Simulation summary

With DFT-r2SCAN, we obtain for the (010) surface of Cu2ZnSiSe2S2 (Pc) a γ_surf of 0.33 J m⁻².
Calculations on a (110)-oriented SnBeAsP surface (Cc, no. 9) with r2SCAN+rVV10 (remark: may be polar) yield a γ_surf of 1.13 J m⁻².
With PBE0, we obtain for SrZrO3 (Pnma) a magnetic moment of 0.00 Bohr magnetons per atom.
Calculations on a (12-32)-oriented Sn2Cd15Sr2 surface (R-3m, no. 166) with DFT-r2SCAN yield a γ_surf of 0.62 J m⁻².